We ran PBEsol ΔSCF on r²SCAN geometries on the scandium-yttrium pair (ScHf–YHf) in Hf1 O4 Zr1 (Pc) (polar orthorhombic phase, Hf and Zr in alternate (001) planes, charge 0, atom: O with 2 Zr at 2.07 to 2.20 Å, 1 Sc at 2.09 Å and 1 Y at 2.30 Å, 2.1 Å from the defect) (remark: such values missed their lab check) and found that its core-level O 1s binding-energy shift (relative to the same site in the perfect crystal) is -0.42 eV and its core-level O 1s binding-energy shift (relative to the mean over O's sites in the perfect crystal) is -0.19 eV. When Mn_5 adsorbed on TMS-functionalized α-cristobalite SiO2(101) (2.4 O-TMS and 2.4 OH groups per nm²) (lowest form found, unreacted with the surface) is calculated with DFT-PBEsol (remark: the same calculation in r2SCAN+rVV10 missed its lab check; may include a change of the surface itself; an atom lies within the surface; rests on an intact structure that is metastable against reacting with the surface), the binding energy per atom against free atoms (positive if bound) is 1.75 eV and the energy to split into adsorbed clusters of 3 and 2 atoms is 3.63 eV. When the oxygen-zirconium pair (ON–ZrAl) in w-AlN (charge 0, spin 1, about Cs symmetry, nucleus: Zr with 4 N at 2.10 to 2.69 Å and 1 O at 2.21 Å, part of the defect and with the most spin) is calculated with r²SCAN on HSE06 geometries (remark: hardly checked against measurements for such a metal; the ground state is unsure; much of the isotropic part may be the PAW potential's error; the isotropic part is numerically unsure by about 3 MHz; the orbital term is left out, and may be large; the isotropic part lacks core polarization; in a test radical the isotropic part was over 25% off the all-electron value), the isotropic ⁹¹Zr hyperfine coupling a is 29.8 MHz. When the band of the symmetric Si-O stretch of O bonded to C and Si (the lower in wavenumber of 2 such; one mode per cell) at the reacting site after the step O-H* + SiPh(OMe)3 → O-SiPh(OMe)2* + MeOH on hydroxylated α-Al2O3(0001) surface with 15.3 bridging OH groups per nm² (1.4 nm² cell) is calculated with rev-vdW-DF2 (remark: such values missed their lab check in r2SCAN+rVV10; the product may have lower forms), the harmonic wavenumber is 656 cm-1. We ran r²SCAN on HSE06 geometries on the sulfur-sulfur pair (SO–SO) in monoclinic HfO2 (charge -1, spin 1/2, on the O site with 3 Hf at a mean 2.08 Å and the O site with 3 Hf at a mean 2.08 Å, about C1 symmetry, nucleus: Hf with 7 O at 2.04 to 2.28 Å, 3.35 Å from the atom with the most spin) (remark: hardly checked against measurements for such a metal; the orbital term is left out, and may be large; the isotropic part lacks core polarization) and found that its isotropic ¹⁷⁷Hf hyperfine coupling a is -11.5 MHz and its axial ¹⁷⁷Hf hyperfine coupling b (A∥ = a + 2b) is 1.40 MHz. When a titanium-on-molybdenum substitution (TiMo) in Mo1 P1 (P-6m2) is calculated with optB86b-vdW on r²SCAN geometries (remark: not checked against measurements), the solution energy (against bulk Ti and bulk Mo) is -0.98 eV. We ran DFT-r2SCAN on tin interstitial in amorphous LaAlO3 (charge +2, mean over cells) (remark: a learned potential made the glass) and found that its Bader charge of Sn (at the transition state of migration) is 1.35 e, its net spin moment (at the transition state of migration) is 0.0 μB, its distance from Sn to its nearest atom (at the transition state of migration) is 2.04 Å and its strain energy of the glass (at the transition state of migration) is 5.32 eV. When the reaction Rh(acac)(cod)* → Rh(cod)* + acac* on Rh(211) precovered with 7.9 NH per nm² (1.78 nm² cell, acac: acetylacetonate, cod: 1,5-cyclooctadiene) is calculated with harmonic transition-state theory on optB88-vdW//rev-vdW-DF2 (remark: the same calculation in rev-vdW-DF2 missed its lab check on clean surfaces' barriers; may be too fast, as any rise to the separated fragments isn't counted), the log10 of the forward rate constant in s⁻¹ (200 °C) is 2.9, the log10 of the forward rate constant in s⁻¹ (300 °C) is 4.7 and the log10 of the forward rate constant in s⁻¹ (400 °C) is 6.0. We ran harmonic transition-state theory on r²SCAN+rVV10//rev-vdW-DF2 on the splitting of surface-bound HCHO into surface-bound CH2 and O on the molybdenum (110) surface already carrying 2.3 ethylcyclopentadienyl ligands per square nanometer (1.75 nm² cell) (remark: the same calculation in rev-vdW-DF2 missed its lab check on clean surfaces' barriers) and found that its log10 of the forward rate constant in s⁻¹ (200 °C) is 7.8, its log10 of the forward rate constant in s⁻¹ (300 °C) is 8.8, its log10 of the forward rate constant in s⁻¹ (400 °C) is 9.4 and its log10 of the backward rate constant in s⁻¹ (300 °C, per site at unit coverages) is -7.0. When the reaction NiCl2* → NiCl* + Cl* on Ni-terminated δ-Ni2Si(100) (axes b < a < c) precovered with 5.7 Cl per nm² (1.05 nm² cell) is calculated with rev-vdW-DF2 (remark: this method missed its lab check on clean surfaces' barriers; an adsorbed state may be short-lived; it may split as it lands; the saddle has no imaginary mode on a rigid slab), the activation barrier from the adsorbed reactant is 0.72 eV. When dimethylaluminum isopropoxide on clean Cu(100) (coverage 0.99 per nm², intact) is calculated with r²SCAN+rVV10, the deformation energy of the surface is 0.12 eV, the deformation energy of the adsorbate is 1.05 eV, the interaction energy of the deformed adsorbate and surface is -3.00 eV and the nonlocal dispersion term of the adsorption energy is -0.67 eV. We ran DFT-r2SCAN on the nitrogen-nitrogen pair (NO–NO) in rhombohedral perovskite LaAlO3 (in its lowest form at each charge) (remark: rough, as the host's stress is far from linear; the supercell may bias an open shell's anisotropy; not checked against measurements) and found that its slope of the formation energy with tensile biaxial strain in the (001) plane (charge +2, Fermi level at the valence band top) is -248 meV/%, its slope of the formation energy with tensile strain under uniaxial stress along [100] (charge +2, Fermi level at the valence band top, minimum over orientations) is -74 meV/% and its slope of the formation energy with tensile strain under uniaxial stress along [100] (charge +2, Fermi level at the valence band top, maximum over orientations) is -23 meV/%.